With rev-vdW-DF2, we obtain for the reaction Rh(acac)(cod)* → Rh(cod)* + acac* on Rh(111) precovered with 3.8 NH per nm² (1.57 nm² cell, acac: acetylacetonate, cod: 1,5-cyclooctadiene) (remark: this method missed its lab check on clean surfaces' barriers; DFT didn't follow the whole path) an activation barrier from the adsorbed reactant of 0.35 eV.
With RPBE//rev-vdW-DF2, we obtain for the reaction Mo(CH2CHCH2)Cp(CO)2* → Mo(CH2CHCH2)Cp(CO)* + CO* on Mo(110) precovered with 4.6 H per nm² (1.75 nm² of surface per periodic cell) (remark: a bond is so stretched that an adsorbate may be little more than its pieces; an adsorbed state may be short-lived) an activation barrier from the adsorbed reactant of 0.32 eV.